DFT results

According to ωB97X-D3(BJ), the homogeneous gas reaction in which IrH₃F₃ and SiH₄ swap ligands to yield IrH₄F₂ and SiH₃F (remark: a species has a lower, rearranged form) has a length of the newly formed Ir–H bond in the first product of 1.64 Å, a Mayer bond order of the new Ir-H bond in the first product of 0.79 and an Ir Hirshfeld charge (first product) of 0.41 e.

According to ωB97X-D3(BJ), the gas-phase abstraction TS for IrH(CO)₄ + O → Ir(CO)₄ + OH (triplet path) has a r_Ir–H (breaking bond) of 1.65 Å, a Mayer bond order for the Ir-H bond being cleaved of 0.61, a forming O–H bond length of 1.69 Å and an O–H Mayer bond order (forming bond) of 0.14.